Computed values

| compound | theory | remark | activation enthalpy of an individual reaction step at 298 K [kJ mol⁻¹] |
|---|---|---|---|
| the gas-phase reaction SiH3N(CH3)2 → HN(CH3)2 + SiH2 | RPBE//PBE0-D3(BJ) | the same calculation in ωB97M-V missed its lab check on main-group barriers; the saddle lies below the separated products | 240.2 |